{"compound": "the reaction Ru(CH2CHCHCH2)(PhEt)(g) + 5 H2(g) → Ru(s) + PhEt(g) + 4 CH4(g)", "system": "PhEt: ethylbenzene", "method": "rev-vdW-DF2", "remark": "this method missed its lab check, putting depositions too far uphill", "electronic reaction energy ΔE_r [eV]": -5.58, "ΔG at 200 °C with each gas at 1 bar [eV]": -4.65, "ΔG at 300 °C with each gas at 1 bar [eV]": -4.61, "ΔG at 400 °C with each gas at 1 bar [eV]": -4.55}
{"compound": "reaction Rh(C2H4)2Cp(g) + 5/4 chd(g) → Rh(s) + 25/12 C6H6(g) + 2 C2H4(g) + 5/4 H2(g)", "system": "chd: 1,3-cyclohexadiene", "method": "optB88-vdW//rev-vdW-DF2", "remark": "this method missed its lab check, putting depositions too far uphill", "electronic reaction energy ΔE_r [eV]": -0.78, "ΔG at 200 °C with each gas at 1 bar [eV]": -3.07, "ΔG at 300 °C with each gas at 1 bar [eV]": -3.47, "ΔG at 400 °C with each gas at 1 bar [eV]": -3.88}
{"compound": "reaction Ta(CH3)3Cl2(g) + 4 [Al(CH3)2Cl]2(g) → Al3Ta(s) + 5 Al(CH3)Cl2(g) + 14 CH3(g)", "method": "rev-vdW-DF2", "remark": "this method missed its lab check, putting depositions too far uphill", "electronic reaction energy ΔE_r [eV]": 28.60, "ΔG at 200 °C with each gas at 1 bar [eV]": 17.33, "ΔG at 300 °C with each gas at 1 bar [eV]": 15.30, "ΔG at 400 °C with each gas at 1 bar [eV]": 13.29}
{"compound": "reaction Ir(MeCp)(chd)(g) → Ir(s) + chd(g) + cyclo[C(CH2)CHCHCHCH](g) + 1/2 H2(g)", "system": "chd: 1,3-cyclohexadiene", "method": "optB88-vdW//rev-vdW-DF2", "remark": "this method missed its lab check, putting depositions too far uphill", "electronic reaction energy ΔE_r [eV]": 0.69, "ΔG at 200 °C with each gas at 1 bar [eV]": -0.66, "ΔG at 300 °C with each gas at 1 bar [eV]": -0.90, "ΔG at 400 °C with each gas at 1 bar [eV]": -1.15}
{"compound": "reaction Co(Me-amd)2(g) + 2/3 Si3H8(g) → CoSi2(s) + 2 CH3NC(CH3)NCH2(g) + 11/3 H2(g)", "system": "Me-amd: N,N'-dimethylacetamidinate", "method": "optB88-vdW//rev-vdW-DF2", "remark": "this method missed its lab check, putting depositions too far uphill", "electronic reaction energy ΔE_r [eV]": 0.09, "ΔG at 200 °C with each gas at 1 bar [eV]": -2.42, "ΔG at 300 °C with each gas at 1 bar [eV]": -2.85, "ΔG at 400 °C with each gas at 1 bar [eV]": -3.29}
{"compound": "reaction Rh(C2H4)2Cp(g) + 3/2 SiH2Cl2(g) → RhSi(s) + CpH(g) + 1/2 SiCl2(g) + 2 C2H4(g) + 2 HCl(g)", "method": "RPBE//rev-vdW-DF2", "remark": "this method missed its lab check, putting depositions too far uphill", "electronic reaction energy ΔE_r [eV]": 0.50, "ΔG at 200 °C with each gas at 1 bar [eV]": -1.67, "ΔG at 300 °C with each gas at 1 bar [eV]": -2.10, "ΔG at 400 °C with each gas at 1 bar [eV]": -2.52}
{"compound": "reaction MoCp(CO)2(NO)(g) + 5 H2O2(g) → Mo(s) + 6 CO2(g) + CO(g) + 15/2 H2(g) + 1/2 N2(g)", "method": "RPBE//rev-vdW-DF2", "remark": "this method missed its lab check, putting depositions too far uphill", "electronic reaction energy ΔE_r [eV]": -14.31, "ΔG at 200 °C with each gas at 1 bar [eV]": -20.91, "ΔG at 300 °C with each gas at 1 bar [eV]": -21.97, "ΔG at 400 °C with each gas at 1 bar [eV]": -23.04}
{"compound": "reaction Mo((CH3)3CN)2(N(CH3)2)2(g) + 8 SiHCl3(g) → MoSi2(s) + 6 SiCl4(g) + 2 CH3C(CH2)CH3(g) + 2 CH3NCH2(g) + 6 H2(g) + N2(g)", "method": "optB88-vdW//rev-vdW-DF2", "remark": "this method missed its lab check, putting depositions too far uphill", "electronic reaction energy ΔE_r [eV]": 3.10, "ΔG at 200 °C with each gas at 1 bar [eV]": -2.42, "ΔG at 300 °C with each gas at 1 bar [eV]": -3.37, "ΔG at 400 °C with each gas at 1 bar [eV]": -4.34}
{"compound": "reaction Co(Me-amd)2(g) → Co(s) + 2 CH3CN(g) + 2 HCN(g) + H2(g) + 2 CH4(g)", "system": "Me-amd: N,N'-dimethylacetamidinate", "method": "r2SCAN+rVV10//rev-vdW-DF2", "remark": "this method missed its lab check, putting depositions too far uphill", "electronic reaction energy ΔE_r [eV]": 3.00, "ΔG at 200 °C with each gas at 1 bar [eV]": -1.68, "ΔG at 300 °C with each gas at 1 bar [eV]": -2.52, "ΔG at 400 °C with each gas at 1 bar [eV]": -3.35}
{"compound": "reaction Ti(N(CH3)2)2Cl2(g) + 5/2 [AlI3]2(g) + 13/2 H2(g) → Al3Ti(s) + 2 AlCl(g) + 2 CH3NCH2(g) + 15 HI(g)", "method": "optB88-vdW//rev-vdW-DF2", "remark": "this method missed its lab check, putting depositions too far uphill", "electronic reaction energy ΔE_r [eV]": 22.50, "ΔG at 200 °C with each gas at 1 bar [eV]": 15.22, "ΔG at 300 °C with each gas at 1 bar [eV]": 13.91, "ΔG at 400 °C with each gas at 1 bar [eV]": 12.61}
{"compound": "reaction Ti(CH3)2Cp2(g) + 2 SiH2Cl2(g) → TiSi2(s) + 12/5 CpH(g) + 4/5 H2(g) + 4 HCl(g)", "method": "RPBE//rev-vdW-DF2", "remark": "this method missed its lab check, putting depositions too far uphill", "electronic reaction energy ΔE_r [eV]": 3.56, "ΔG at 200 °C with each gas at 1 bar [eV]": 0.66, "ΔG at 300 °C with each gas at 1 bar [eV]": 0.12, "ΔG at 400 °C with each gas at 1 bar [eV]": -0.41}
{"compound": "reaction NiCp(NO)(g) + 4 SiH3Cl(g) → NiSi2(s) + 2 SiCl2(g) + 2 C2H2(g) + CO(g) + 5 H2(g) + NH3(g)", "method": "RPBE//rev-vdW-DF2", "remark": "this method missed its lab check, putting depositions too far uphill", "electronic reaction energy ΔE_r [eV]": 3.80, "ΔG at 200 °C with each gas at 1 bar [eV]": -0.41, "ΔG at 300 °C with each gas at 1 bar [eV]": -1.22, "ΔG at 400 °C with each gas at 1 bar [eV]": -2.04}